{"formula": "Ru_Co at the Si-terminated CoSi2(111)/N-terminated WC-type TaN(0001) coincidence interface", "case": "solute occupying an Co site 1.0 Å from the interface plane, one per 0.86 nm², surface cells matched 7:12, rotated by 10.9°, TaN strained -2.2% and -2.2%", "xc": "r2SCAN", "remark": "not checked against measurements; an idealized interface, with no sites tried inside the TaN; a lower structure may exist; the clean interface may be only metastable", "segregation energy relative to a substitutional site in bulk CoSi2 (negative = favorable segregation) [eV]": -1.15}
{"formula": "W substituting for Si at the coincidence interface of Si-terminated CoSi2(111) with Ru(0001)", "case": "substituting for Si 2.5 Å from the interface plane, one solute atom per 0.86 nm², matched at 7:13 surface cells, rotated by 5.2°, Ru strained by 2% and 2%", "xc": "r2SCAN", "remark": "not checked against measurements; an idealized interface, with no sites tried inside the Ru", "segregation energy relative to a substitutional site in bulk CoSi2 (negative = favorable segregation) [eV]": 0.21}
{"formula": "Cu_Si at the Σ9 (221)[1-10] STGB in fluorite-structured CoSi2", "case": "Γ = 1/1.27 atoms/nm²", "xc": "r2SCAN", "remark": "not checked against measurements", "E_seg at the most stable segregation site, relative to a substitutional site in bulk CoSi2 (negative if bound) [eV]": -0.61}